DFT results

ordered CaAuMg0.5Zn1.5Ga [C2, no. 5] by r²SCAN → bulk modulus 49 GPa
Nb4CoAg2 [Cmmm, no. 65] by PET-OMat-S (machine-learned potential) → bulk modulus 154 GPa
Pd4Cu3Sn2 [C2/m, no. 12] by r²SCAN → bulk modulus 155 GPa
Li5Sc3 [Cmmm, no. 65] by HSE12s → bulk modulus 29 GPa
LaScNi2Si2 [P-3m1, no. 164] by PET-OMat-S (machine-learned potential) → bulk modulus 106 GPa
ordered ZrIBr0.25Cl0.75 [P1, no. 1] by r2SCAN+D3(BJ) → bulk modulus 25 GPa
Ba3Pd3Ga2SiGe6 [Fmm2, no. 42] by PET-OMAD-S (machine-learned potential) → bulk modulus 71 GPa
SrMgAgZn [R3m] by PET-MAD-S 1.6 (machine-learned potential) → bulk modulus 36 GPa
ordered Hf0.25Zr0.75N [P4/mmm, no. 123] by PET-OMAD-S (machine-learned potential) → bulk modulus 251 GPa
ScHf5C6 [C2/m, no. 12] by GGA-PBEsol → bulk modulus 233 GPa
Au6Cu [I4/mmm, no. 139] by PET-OMat-S (machine-learned potential) (remark: doubtful: the cells may differ in a second way, such as a distortion that only some of them made, so their differences needn't come from the stated change) → bulk modulus 133 GPa
Na9Ag3Sb4O16 [P2, no. 3] by SevenNet-0 (machine-learned potential) → bulk modulus 49 GPa
Fe2CoNi [R3m] by MACE-MPA-0 (machine-learned potential) (remark: doubtful: the cell is unstable against strain in DFT) → bulk modulus 152 GPa
ordered PbSi0.5Ge0.5O3 [Fm-3m, no. 225] by MACE-MPA-0 (machine-learned potential) → bulk modulus 167 GPa
VB3 [C2/m] by PET-OMat-S (machine-learned potential) → bulk modulus 257 GPa
Ba4SbBr5 [C2/m, no. 12] by GGA-PBEsol → bulk modulus 22 GPa
thallium hexafluorogermanate [Fm-3m, no. 225] by GGA-PBEsol → bulk modulus 23 GPa
Al2SSe2 [Cm, no. 8] by r²SCAN → bulk modulus 33 GPa
ordered Ir2Si0.25Ge0.75 [Pm, no. 6] by MACE-MPA-0 (machine-learned potential) → bulk modulus 333 GPa
zinc tantalate [Imm2, no. 44] by GGA-PBEsol → bulk modulus 185 GPa
Hf6Sn2Ge [P-62m] by GGA-PBEsol → bulk modulus 130 GPa
VCrRuGa [F-43m] by GGA-PBEsol (remark: doubtful) → bulk modulus 216 GPa
V2MoMn [Fm-3m, no. 225] by GGA-PBEsol → bulk modulus 249 GPa
LaHCl2 [R3m, no. 160] by PET-OMAD-S+D3(BJ) (machine-learned potential) → bulk modulus 41 GPa
Co3Pt3Cu [R3m, no. 160] by EAM (force field) → bulk modulus 194 GPa
Sb2Se2S [C2/m] by rev-vdW-DF2 → bulk modulus 38 GPa
MgPdGa [P-62m] by GGA-PBEsol → bulk modulus 101 GPa
TiTaNi2Al3Si [Pmm2, no. 25] by MACE-MPA-0 (machine-learned potential) → bulk modulus 158 GPa
SrMgRh4 [F-43m, no. 216] by PET-OMat-S (machine-learned potential) → bulk modulus 129 GPa
La2Pd2SiGe3 [Amm2] by PET-OMat-S (machine-learned potential) → bulk modulus 89 GPa
NiPd5Si3 [Amm2, no. 38] by MACE-MPA-0 (machine-learned potential) → bulk modulus 165 GPa
Hg3S2Se [Cc, no. 9] by Stillinger-Weber (force field) → bulk modulus 62 GPa